Calculated properties

alpha-MgH$_2$
functional: PET-OMAD-S (machine-learned potential)
remark: without LO-TO splitting
top optical phonon: 1493 cm-1

hexagonal WC (P-6m2), +2% biaxial strain in the (0001) plane
functional: DFT (PBEsol)
lattice constant a: 2.956 Å
lattice constant c: 2.808 Å
density: 15.30 g/cm³
mean distance to the nearest neighbour: 2.210 Å
shortest distance from C to its first shell of neighbours: 2.210 Å
longest distance from C to its first shell of neighbours: 2.210 Å
experiment: unstrained WC (hP2, P-6m2): a = 2.91 Å; unstrained WC (hexagonal, P-6m2): density = 15630 kg/m³